We ran HSE06+D3 on C5H5I3Zr [P21/m] (at 1.5 GPa) and found that its computed smallest direct gap is 3.252 eV.
When C4H6N4O3Se2 [P-1] (at 3 GPa) is calculated with DFT (LDA), the computed smallest direct gap is 2.869 eV.